Compound	Symmetry	Functional	Result
ScRhGeAl4	P4/mmm	PET-OMat-S (machine-learned potential)	polycrystalline shear modulus in the Voigt-Reuss-Hill approximation 46.91 GPa; Hill-averaged Young's modulus 120.4 GPa; c11 185.4 GPa; c12 38.45 GPa; c13 59.35 GPa; c33 150.8 GPa
Co2Y3Si3	C2/m, No. 12	MACE-MPA-0 (machine-learned potential)	polycrystalline shear modulus in the Voigt-Reuss-Hill approximation 33.60 GPa; Hill-averaged Young's modulus 88.77 GPa; Poisson's ratio (Voigt–Reuss–Hill average) 0.321; speed of sound (longitudinal, polycrystalline) 4.968 km s⁻¹; transverse elastic wave velocity in the polycrystal 2.551 km s⁻¹; Debye temperature from elastic constants 319.6 K
InNiIrMg	F-43m, No. 216	PET-OMat-S (machine-learned potential)	polycrystalline shear modulus in the Voigt-Reuss-Hill approximation 26.14 GPa; Hill-averaged Young's modulus 73.66 GPa; c11 136.3 GPa; c12 134.7 GPa; c44 83.30 GPa; Poisson's ratio (Voigt–Reuss–Hill average) 0.409
CuKCs4O2Se	P4/mmm, No. 123	PBEsol	polycrystalline shear modulus in the Voigt-Reuss-Hill approximation 8.08 GPa; Hill-averaged Young's modulus 21.62 GPa; c11 39.04 GPa; c12 9.83 GPa; c13 13.35 GPa
Al2Ti5V	R-3m, No. 166	MACE-MPA-0 (machine-learned potential)	polycrystalline shear modulus in the Voigt-Reuss-Hill approximation 41.72 GPa; Hill-averaged Young's modulus 112.7 GPa; c11 199.8 GPa; c12 93.83 GPa; c13 78.73 GPa; c33 230.6 GPa
AgRbSiF6	P312, No. 149	SevenNet-0+D3(BJ) (machine-learned potential)	polycrystalline shear modulus in the Voigt-Reuss-Hill approximation 5.86 GPa; Hill-averaged Young's modulus 16.20 GPa; c11 48.76 GPa; c12 42.48 GPa; c13 14.41 GPa; c33 17.56 GPa
RbCsBr2Cl4	R-3m, No. 166	PET-MAD-S 1.6 (machine-learned potential)	polycrystalline shear modulus in the Voigt-Reuss-Hill approximation 6.35 GPa; Hill-averaged Young's modulus 16.27 GPa; c11 22.70 GPa; c12 9.58 GPa; c13 3.24 GPa; c33 33.81 GPa
Ti4AsSb2Bi	P2/m, No. 10	MACE-MPA-0 (machine-learned potential)	polycrystalline shear modulus in the Voigt-Reuss-Hill approximation 36.41 GPa; Hill-averaged Young's modulus 95.39 GPa; Poisson's ratio (Voigt–Reuss–Hill average) 0.310; speed of sound (longitudinal, polycrystalline) 4.304 km s⁻¹; transverse elastic wave velocity in the polycrystal 2.258 km s⁻¹; Debye temperature from elastic constants 273.0 K